Simulation summary

According to PBE, zinc-blende CdS (F-43m) (+2% biaxial strain in the (001) plane) (remark: doubtful) has a low-frequency dielectric constant of 10.5. In the lab, unstrained CdS (P63mc) shows a static permittivity of 9.5 (single crystal, surface-wave substrate).